compound; symmetry; system; functional; result
tetragonal NiCo2Cu; I-4m2; -; PBEsol+DMFT; "maximum dynamically screened moment of a d shell in the paramagnetic state 1.131 μ_B; maximum instantaneous local moment of a d shell 1.686 μ_B; quasiparticle mass enhancement 2.869"
tetragonal Al4CoFe3; P4/mmm; pressure: 2 GPa; PBEsol+DMFT; "maximum dynamically screened moment of a d shell in the paramagnetic state 0.586 μ_B; maximum instantaneous local moment of a d shell 1.718 μ_B; quasiparticle mass enhancement 1.664"
CoNi2Se4; C2/m; +1% biaxial strain in the (010) plane; PBEsol+DMFT; "maximum dynamically screened moment of a d shell in the paramagnetic state 0.247 μ_B; maximum instantaneous local moment of a d shell 1.433 μ_B; quasiparticle mass enhancement 1.366"
hexagonal ZnAgRhY3Mg3; P-6; -; PBEsol+DMFT; "maximum dynamically screened moment of a d shell in the paramagnetic state 0.000 μ_B; maximum instantaneous local moment of a d shell 1.147 μ_B; quasiparticle mass enhancement 1.005"
monoclinic Cu2As2SeS; Pc; at the lattice parameters of Au2As2SeS; PBEsol+DMFT; "maximum dynamically screened moment of a d shell in the paramagnetic state 0.000 μ_B; maximum instantaneous local moment of a d shell 0.454 μ_B; quasiparticle mass enhancement 1.003"
tetragonal Zn2Ru2LaC; P4/mmm; -; PBEsol+DMFT; "maximum dynamically screened moment of a d shell in the paramagnetic state 0.070 μ_B; maximum instantaneous local moment of a d shell 1.468 μ_B; quasiparticle mass enhancement 1.084"
trigonal RhBaAsO6; P-31c; -; PBEsol+DMFT; "maximum dynamically screened moment of a d shell in the paramagnetic state 1.300 μ_B; maximum instantaneous local moment of a d shell 1.824 μ_B"
Sr2WTiO6; C2/m; -; PBEsol+DMFT; "maximum dynamically screened moment of a d shell in the paramagnetic state 0.101 μ_B; maximum instantaneous local moment of a d shell 1.304 μ_B; quasiparticle mass enhancement 1.061"
Ag2Cr2O7; C2/m; -; PBEsol+DMFT; "maximum dynamically screened moment of a d shell in the paramagnetic state 0.044 μ_B; maximum instantaneous local moment of a d shell 1.713 μ_B"
tetragonal ZnCoTiSc; P4mm; at the lattice parameters of ScZrCoZn; PBEsol+DMFT; "maximum dynamically screened moment of a d shell in the paramagnetic state 0.481 μ_B; maximum instantaneous local moment of a d shell 1.690 μ_B; quasiparticle mass enhancement 1.463"
monoclinic MnBa2P2O8; C2/m; biaxial ε∥ = +1.6%, (001) plane; PBEsol+DMFT; "maximum dynamically screened moment of a d shell in the paramagnetic state 4.859 μ_B; maximum instantaneous local moment of a d shell 4.873 μ_B"
Cu3Au-type InNi3; -; [110], [001] shear strain component = +1.8%; PBEsol+DMFT; "maximum dynamically screened moment of a d shell in the paramagnetic state 0.200 μ_B; maximum instantaneous local moment of a d shell 1.000 μ_B; quasiparticle mass enhancement 1.896"
trigonal MoTa2Se4Te2; P3m1; -; PBEsol+DMFT; "maximum dynamically screened moment of a d shell in the paramagnetic state 0.120 μ_B; maximum instantaneous local moment of a d shell 1.775 μ_B; quasiparticle mass enhancement 1.014"
hexagonal NbSc2B6; P6/mmm; -; PBEsol+DMFT; "maximum dynamically screened moment of a d shell in the paramagnetic state 0.000 μ_B; maximum instantaneous local moment of a d shell 1.673 μ_B; quasiparticle mass enhancement 1.021"
Mn2CoGe; F-43m; at 16 GPa; PBEsol+DMFT; "maximum dynamically screened moment of a d shell in the paramagnetic state 2.739 μ_B; maximum instantaneous local moment of a d shell 3.070 μ_B"
tetragonal RhLiSi2; P4/nmm; -; PBEsol+DMFT; "maximum dynamically screened moment of a d shell in the paramagnetic state 0.036 μ_B; maximum instantaneous local moment of a d shell 1.117 μ_B; quasiparticle mass enhancement 1.027"
cubic Rh3HfB; Pm-3m; -; PBEsol+DMFT; "maximum dynamically screened moment of a d shell in the paramagnetic state 0.016 μ_B; maximum instantaneous local moment of a d shell 1.211 μ_B"
V5Se4; I4/m; +0.75% biaxial strain in the (001) plane; PBEsol+DMFT; "maximum dynamically screened moment of a d shell in the paramagnetic state 0.391 μ_B; maximum instantaneous local moment of a d shell 1.947 μ_B; quasiparticle mass enhancement 1.424"
tetragonal Ni2ZrSc3; P4/mmm; -; PBEsol+DMFT; "maximum dynamically screened moment of a d shell in the paramagnetic state 0.084 μ_B; maximum instantaneous local moment of a d shell 1.002 μ_B; quasiparticle mass enhancement 1.090"
tetragonal Ga2Co5Mn; I4/mmm; biaxial ε∥ = -1%, (110) plane; PBEsol+DMFT; "maximum dynamically screened moment of a d shell in the paramagnetic state 3.239 μ_B; maximum instantaneous local moment of a d shell 3.471 μ_B"
ZnCuAl4O8; F-43m; at 2 GPa; PBEsol+DMFT; "maximum dynamically screened moment of a d shell in the paramagnetic state 0.946 μ_B; maximum instantaneous local moment of a d shell 0.975 μ_B"
tetragonal ZnFe2RuC; P4/mmm; ε_[001] = +1.2%, uniaxial; PBEsol+DMFT; "maximum dynamically screened moment of a d shell in the paramagnetic state 1.381 μ_B; maximum instantaneous local moment of a d shell 2.086 μ_B; quasiparticle mass enhancement 3.659"
cubic NiV3N; Pm-3m; at the lattice parameters of V3PtN; PBEsol+DMFT; "maximum dynamically screened moment of a d shell in the paramagnetic state 0.408 μ_B; maximum instantaneous local moment of a d shell 1.918 μ_B; quasiparticle mass enhancement 1.637"
tetragonal Fe5B2Si; I4/mcm; +2.4% [100] uniaxial strain, lateral dimensions fixed; PBEsol+DMFT; "maximum dynamically screened moment of a d shell in the paramagnetic state 1.279 μ_B; maximum instantaneous local moment of a d shell 2.090 μ_B; quasiparticle mass enhancement 2.755"
tetragonal InMnNb2; P4/mmm; biaxial ε∥ = -1.5%, (001) plane; PBEsol+DMFT; "maximum dynamically screened moment of a d shell in the paramagnetic state 0.316 μ_B; maximum instantaneous local moment of a d shell 1.887 μ_B; quasiparticle mass enhancement 1.264"
monoclinic CoMn2S2O4; Cm; ε_[010] = +0.8%, uniaxial; PBEsol+DMFT; "maximum dynamically screened moment of a d shell in the paramagnetic state 3.046 μ_B; maximum instantaneous local moment of a d shell 3.259 μ_B"
TiSn2S3Se3; R3; -; PBEsol+DMFT; "maximum dynamically screened moment of a d shell in the paramagnetic state 0.013 μ_B; maximum instantaneous local moment of a d shell 1.424 μ_B"
hexagonal Al3AgTi2; P63/mmc; -; PBEsol+DMFT; "maximum dynamically screened moment of a d shell in the paramagnetic state 0.417 μ_B; maximum instantaneous local moment of a d shell 1.702 μ_B; quasiparticle mass enhancement 1.344"
Pt2NiAgCo8; P2/m; +2% uniaxial strain along [010]; PBEsol+DMFT; "maximum dynamically screened moment of a d shell in the paramagnetic state 1.158 μ_B; maximum instantaneous local moment of a d shell 1.728 μ_B; quasiparticle mass enhancement 2.846"
tetragonal Pt6FeCr; P4/mmm; biaxial ε∥ = +1.6%, (110) plane; PBEsol+DMFT; "maximum dynamically screened moment of a d shell in the paramagnetic state 3.689 μ_B; maximum instantaneous local moment of a d shell 3.896 μ_B"
epsilon-Ti2N; -; ε_[001] = -1.5%, uniaxial; PBEsol+DMFT; "maximum dynamically screened moment of a d shell in the paramagnetic state 0.090 μ_B; maximum instantaneous local moment of a d shell 1.561 μ_B; quasiparticle mass enhancement 1.182"
tetragonal Pb2Co2Ir2ZrHf; P-4m2; -; PBEsol+DMFT; "maximum dynamically screened moment of a d shell in the paramagnetic state 1.071 μ_B; maximum instantaneous local moment of a d shell 1.601 μ_B"